Calculated properties

formula; system; functional; remark; thermochemical threshold at 0 K [eV]
gas-phase ion-pair formation e⁻ + 1-C4F8 → CF2CFCF2⁺ + CF3⁻ + e⁻; parent molecule: octafluoro-1-butene; PBE0-D3(BJ)//ωB97X-D3(BJ); not checked against measurements; 9.70
dissociative attachment process e + SF₄Cl → F + SF₃Cl⁻ in the gas phase; -; r2SCAN-D4//ωB97X-D3(BJ); not checked against measurements; -0.35